formula	symmetry	case	functional	result
MnZnOTe	P3m1, No. 156	-	DFT-PBE	net magnetization 1.25 μ_B/atom
BiMn2AsO6	R3, No. 146	-	CHGNet 0.3.0 (machine-learned potential)	average volume per atom 13.4 Å^3/atom
WCr3O12	Pm	+1.2% biaxial strain in the (001) plane	rev-vdW-DF2	longest Cr–neighbour distance in the first coordination sphere 1.594 Å; ε⊥ (normal to the (001) plane) -1.637 %
Hf6CN5	C2/m, No. 12	ε_[100] = -1.6%, uniaxial	PET-OMAD-S (machine-learned potential)	E_strained − E_unstrained 4.747 meV atom⁻¹; uniaxial stress σ (positive in tension) -8.363 GPa